DFT results

crystal; space group; system; functional; result
orthorhombic Al5MnOs6; Cmmm; on the lattice of MnFe6Al5; PBEsol; "reflectivity R(λ = 589 nm) 48.52 %; n(589 nm) 3.089; imaginary refractive index (589 nm) 2.698; n(193 nm) 1.724; imaginary refractive index (193 nm) 2.177"
tetragonal Pb2Pd2Y; I4/mmm; -; PBEsol; formation energy per atom -0.3 eV atom⁻¹
ReNiSn; P-43m; at 10 GPa; r2SCAN; "reflectivity R(λ = 589 nm) 55.21 %; n(589 nm) 3.982; imaginary refractive index (589 nm) 3.277; n(193 nm) 1.651; imaginary refractive index (193 nm) 2.525"
tetragonal Bi2OSr5Te; P4/mmm; -; DD-PBE0; computed lowest direct band-gap energy E_dir 1.243 eV
rhombohedral Ge4Ni2Pt; R-3m; +2.4% biaxial strain in the (0001) plane; PBEsol; "DOS within ~0.2 eV of E_F 0.350 states/eV per atom; energy relative to the unstrained structure 13.75 meV atom⁻¹; average of the two in-plane principal stresses (tension taken as positive) 5.946 GPa"
rhombohedral AlSbSeZn; R3m; -; r2SCAN; m_e* 0.13 m0
monoclinic HgPb5Se6; C2/m; -1.5% biaxial strain in the (001) plane; PET-OMAD-S (machine-learned potential); average volume per atom 27 Å³/atom
tetragonal C2Mo3; P4/mbm; on the lattice of Mo3B2; r2SCAN+rVV10; DOS within ~0.2 eV of E_F 0.743 states/eV per atom
Nd2BiO2; I4/mmm; -; PBEsol; "DOS within ~0.2 eV of E_F 2.226 states/eV per atom; spin polarization ratio near the Fermi energy 93.52 %; max. atomic spin moment m_s 2.896 μB"
Ag6Pd; R-3; -; LDA; "second-order elastic constant C33 240.4 GPa; second-order elastic constant C44 36.09 GPa; ν_VRH 0.369; longitudinal sound velocity v_l (polycrystalline) 4.259 km s⁻¹; transverse wave speed c_T in a polycrystalline solid 1.938 km s⁻¹; θ_D from the mean sound velocity 259.2 K"
tetragonal AlCdRh4TiZn; P4mm; +3% uniaxial strain along [001], other dimensions held; PBEsol; "DOS within ~0.4 eV of E_F 0.316 states/eV per atom; energy relative to the unstrained structure 9.754 meV atom⁻¹; axial stress under uniaxial loading (tensile positive) 7.420 GPa"
cubic C2InLa6Sb; Fm-3m; -; PBEsol; B_0 65 GPa